Simulation summary

MgNiAl2 (Cmcm) by phonons alone in r²SCAN, at 300 K => mean free path of electrons at 300 K in r2SCAN 15.5 nm
strontium iridium nitride SrIrN (No. 131) by phonons alone in r²SCAN, at 300 K => mean free path of electrons at 300 K in r2SCAN 35.8 nm
La-Pt-Pb compound LaPtPb (No. 189) by phonons alone in r²SCAN, at 300 K => mean free path of electrons at 300 K in r2SCAN 6.1 nm
half-Heusler BiMgNi by phonons alone in r²SCAN, at 300 K => mean free path of electrons at 300 K in r2SCAN 11.4 nm
LuAlC (Cmcm) by phonons alone in r²SCAN, at 300 K => mean free path of electrons at 300 K in r2SCAN 23.3 nm
B11 AgZr by phonons alone in r²SCAN, at 300 K => mean free path of electrons at 300 K in r2SCAN 8.6 nm
K-Sr-Pd-Au compound KSrPd$_3$Au (No. 160) by phonons alone in r²SCAN, at 300 K => mean free path of electrons at 300 K in r2SCAN 17.4 nm
Yb-Pd-Sn compound YbPdSn$_2$ (No. 63) by phonons alone in r²SCAN, at 300 K => mean free path of electrons at 300 K in r2SCAN 9.1 nm
B2 YZn (No. 221) by phonons alone in r²SCAN, at 300 K => mean free path of electrons at 300 K in r2SCAN 3.2 nm
cesium ruthenium arsenide CsRu$_2$As$_2$ (No. 139) by phonons alone in r²SCAN, at 300 K => mean free path of electrons at 300 K in r2SCAN 6.8 nm
Tc-Ru-Al compound TcRuAl$_2$ (No. 129) by phonons alone in r²SCAN, at 300 K => mean free path of electrons at 300 K in r2SCAN 10.2 nm
Ba-Pt compound Ba$_2$Pt (No. 166) by phonons alone in r²SCAN, at 300 K => mean free path of electrons at 300 K in r2SCAN 18.5 nm